DFT results

formula  symmetry  system  functional  calculated minimum direct band gap [eV]
CaSe2  I4/mmm  +3% uniaxial strain along [001]  HSE06@PBE  1.130